Si(100)-(2×1) surface with all dimers doubly occupied by Br (one per dimer atom), one impact of a neutral 50 eV Ar atom, incident at 75° from the normal, on a line that passes 1.18 Å from Br 2.1 Å above the top and 0.66 Å from Br 2.1 Å above the top, slab at 0 K, depths below the host's highest atom, negative above it by r2SCAN molecular dynamics (remark: one trajectory, not a mean) → distance from the projectile to its nearest atom (at 25.9 fs) 3.19 Å, distance from the projectile to its nearest atom (at 30.1 fs) 3.05 Å, distance from the projectile to its nearest atom (at 63.8 fs) 2.48 Å, distance from the projectile to its nearest atom (at 79.4 fs) 1.85 Å, distance from the projectile to its nearest atom (at 94.7 fs) 2.93 Å, distance from the projectile to its nearest atom (at 129.8 fs) 3.13 Å
amorphous Al$_{2}$O$_{3}$ with fluorine, reconstructed, one impact of a neutral 25 eV H atom, incident along the normal, on a line that passes 1.32 Å from F 0.7 Å above the top and 1.45 Å from Al 0.5 Å below the top, slab at 0 K, depths below the host's highest atom, negative above it by r2SCAN molecular dynamics (remark: one trajectory, not a mean; a learned potential made the glass) → distance from the projectile to its nearest atom (at 0.1 fs) 2.85 Å, distance from the projectile to its nearest atom (at 1 fs) 2.31 Å, distance from the projectile to its nearest atom (at 2 fs) 1.83 Å, distance from the projectile to its nearest atom (at 2.9 fs) 1.47 Å, distance from the projectile to its nearest atom (at 3.8 fs) 1.35 Å, distance from the projectile to its nearest atom (at 4.7 fs) 1.48 Å